DFT results

r²SCAN+rVV10 predicts that RbPbIBr₂ [P4/mbm, tetragonal] has an effective mass of holes in the a–b plane of 0.37 m₀ and a m_h* along c of 0.16 m₀.

r²SCAN predicts that Tb₂Te₄O₁₁ [C2/c, monoclinic] has an effective hole mass along a direction tilted 7° from the c axis of 1.1 m₀, a hole effective mass along the b axis of 4.4 m₀ and an effective hole mass along a direction tilted 7° from the normal to the b–c plane of 5.8 m₀.

r²SCAN gives NaBrF₆ [R3̄, rhombohedral] an effective mass of holes in the a–b plane of 45 m₀ and a m_h* along c of 12 m₀.

r²SCAN predicts that BaCaGeO4 [P21/m] has a hole effective mass along the b axis of 1.1 m₀ and a hole effective mass m_h* at 10° to the [101] axis of 22 m₀.